ordered In0.25Ga0.5Al0.25As (#12) was studied in DFT (LDA), where its near-Fermi-level density of states (DOS, window half-width ≈ 0.2 eV) equals 0.375 states/eV per atom. Within MACE-MPA-0 (machine-learned potential), KLu2NbO6 (#146) is found to have an elastic tensor component C44 of 47.59 GPa, an isotropic Poisson ratio (VRH) of 0.301, a longitudinal sound velocity v_l (polycrystalline) of 5.341 km/s, a transverse wave speed c_T in a polycrystalline solid of 2.850 km/s and an elastic Debye temperature θ_D of 390.0 K. LaPdAs2 (R-3m) was studied in optB88-vdW, where its near-Fermi-level density of states (DOS, window half-width ≈ 0.2 eV) equals 0.637 states/eV per atom and its mean Fermi velocity ⟨v_F⟩ equals 3.484 10⁵ m/s. CaCu (#166) was studied in DFT-r2SCAN, where its resistivity ρ at 300 K equals 8.6 μΩ cm. Zn6SnO8 (#225) was studied in PBEsol+U, where its conduction-band effective mass equals 0.20 m_0. V3AuCu (#107) was studied in DFT-PBEsol, where its ΔE_f equals -0.06 eV per atom. Within DFT-PBEsol, Cs2MgI3Br (Immm) is found to have an average high-frequency dielectric constant of 3.457 and a n_avg (long-wavelength limit, mean over directions) of 1.859. Within DFT-HSE06, ZnGePSb (#9) is found to have a maximum phonon frequency at Γ (simulation cell) of 369.4 cm⁻¹. Na2LiIrBr6 (#164) was studied in DFT-r2SCAN, where its hole effective mass (harmonic mean over directions) equals 2.126 m_0. Within DFT-PBEsol, CsAcTeSe (R3m) is found to have an elastic tensor component C33 of 46.97 GPa, an elastic tensor component C44 of 13.86 GPa, an isotropic Poisson ratio (VRH) of 0.282, a longitudinal sound velocity v_l (polycrystalline) of 2.843 km/s, a transverse wave speed c_T in a polycrystalline solid of 1.567 km/s and an elastic Debye temperature θ_D of 151.0 K. Al7P2As3Sb2 (#160) (-1.5% biaxial strain in the (10-10) plane) was studied in PET-MAD-S 1.6 (machine-learned potential) (remark: without LO-TO splitting), where its ω_max(Γ) equals 449 cm⁻¹. Within DFT-r2SCAN, Zr3NbV4Ge4 (I4mm) is found to have a lowest zone-centre optic mode frequency (negative when imaginary) of 113.3 cm⁻¹. Within MACE-MPA-0 (machine-learned potential), BaHgIn3 (I-4m2) is found to have an elastic tensor component C44 of 17.57 GPa, an isotropic Poisson ratio (VRH) of 0.311, a longitudinal sound velocity v_l (polycrystalline) of 2.600 km/s, a transverse wave speed c_T in a polycrystalline solid of 1.363 km/s and an elastic Debye temperature θ_D of 145.1 K. Within rVV10, TaMnTe4 (#10) is found to have an average volume per atom of 28.2 Å3/atom. Within mTASK, Sr2Zn3 (P-3m1) is found to have a near-Fermi-level density of states (DOS, window half-width ≈ 0.2 eV) of 0.578 states/eV per atom. HfTi2CN (#44) was studied in DFT-HSE06, where its computed energy gap equals 0.00 eV. Within PBE0, Cs2AgBiCl6 double perovskite (-1.6% biaxial strain in the (001) plane) is found to have a computed energy gap of 3.42 eV. As measured, unstrained Cs2AgBiCl6 (elpasolite (double perovskite), Fm-3m) has a band gap of 2.77 eV (powder, indirect). Within RS-DDH, Li4AgAu3Se4 (C2/m) (on the lattice of Li4AgAu3S4) is found to have a computed smallest direct gap of 1.892 eV. LiAg (#166) was studied in DFT-r2SCAN, where its 300 K lattice-scattering resistivity in the basal plane equals 5.175 μΩ cm, its 300 K lattice-scattering resistivity along c equals 8.105 μΩ cm, its e-ph coupling constant equals 0.318 and its electron mean free path (EMFP) at 300 K equals 15.97 nm. Within PBEsol on HSE06 bands+SOC, ScGaAlN3 (#107) (+0.8% uniaxial strain along [001]) is found to have a μ_n (directional avg., T = 300 K) of 232.0 cm²/(V s), an electron mobility parallel to the applied stress at 300 K of 1.241 cm²/(V s), a mean electron mobility transverse to the applied stress at 300 K of 347.4 cm²/(V s), a p-type carrier mobility at 300 K (orientational average) of 176.7 cm²/(V s), a μ_h along the stress axis at 300 K of 78.37 cm²/(V s) and an average hole mobility perpendicular to the stress at 300 K of 225.9 cm²/(V s). Within DFT-PBEsol, TaRuCoAl (P4mm) is found to have an a-axis length of 3.069 Å, a c lattice constant of 5.791 Å, a theoretical density of 11.20 g/cc and a nearest-neighbor distance averaged over all atoms of 2.587 Å. YCuTl5 (#123) (on the lattice of YCuIn5) was studied in DFT-PBEsol, where its lowest zone-centre optic mode frequency (negative when imaginary) equals 48.81 cm⁻¹. PdNi2InSb (#156) was studied in DFT-r2SCAN, where its ΔE_f equals -0.25 eV per atom. KMgAuSe2 (#13) was studied in DFT-PBEsol, where its conduction-band effective mass equals 0.33 m_0. In3Al3P2Sb4 (#156) was studied in MACE-MPA-0 (machine-learned potential), where its ΔE_f equals -0.18 eV per atom. Within rVV10, Sn2ZrS2Se4 (#164) (on the lattice of Sn2TiS2Se4) is found to have a computed smallest direct gap of 0.612 eV. Within PET-OMat-S (machine-learned potential), half-Heusler HfPtGe is found to have an average volume per atom of 19.6 Å3/atom. Within DFT-PBEsol, ordered Mg0.5Hg0.5Te (#115) (-1% biaxial strain in the (001) plane) is found to have a computed energy gap of 0.59 eV. Within DFT-PBEsol, SiGe (Fmmm) (at 1 GPa) is found to have an average volume per atom of 22.2 Å3/atom. Sc2TiRu3Si3 (Amm2) was studied in DFT-r2SCAN, where its average volume per atom equals 14.9 Å3/atom. RuRh2Pt (#139) was studied in DFT-PBEsol, where its bulk modulus B_0 equals 309 GPa. LuAgS2 (#5) was studied in DFT-HSE06, where its computed energy gap equals 2.29 eV.